Computed values

Q: What does r²SCAN+rVV10 give for an unsupported (001) nanosheet comprising 6 cationic layers of m-HfO$_2$ (P21/c) (2×1 cell, bare, doped with 2 La for Hf and 1 O vacancy per 53 Å² cell, dopants in the outermost cation layer) (remark: this method missed its lab check; includes a lasting rearrangement of the host; the doped film is only metastable with the dopants in the middle)?
A: The ΔE$_{seg}$ referenced to the film's central layers (negative if exothermic) is -2.010 eV per La.

Task: estimate the r²SCAN on r²SCAN+rVV10 geometries result for a vacuum-separated Hf$_{0.5}$Zr$_{0.5}$O$_2$ (101) slab containing 6 cation planes and constructed from the tetragonal structure (space group P42/nmc) (indexed on a 3.6 × 3.6 × 5.2 Å cell, Hf and Zr in alternate planes, bare, doped with 2 La for Hf and 1 O vacancy per 45 Å² cell, dopants in the outermost cation layer) (remark: the same calculation in r2SCAN+rVV10 missed its lab check; the doped film is only metastable; includes the doped film's leaving its phase with the dopants in the middle).
Answer: ΔE$_{seg}$ referenced to the film's central layers (negative if exothermic) -0.671 eV per La

Task: estimate the PBEsol on r²SCAN+rVV10 geometries result for a vacuum-separated ZrO$_2$ (101) slab containing 6 cation planes and constructed from the tetragonal structure (space group P42/nmc) (indexed on a 3.6 × 3.6 × 5.2 Å cell, bare, doped with 2 La for Zr and 1 O vacancy per 45 Å² cell, dopants in the outermost cation layer) (remark: the same calculation in r2SCAN+rVV10 missed its lab check; the doped film is only metastable with the dopants in the middle).
Answer: ΔE$_{seg}$ referenced to the film's central layers (negative if exothermic) -0.958 eV per La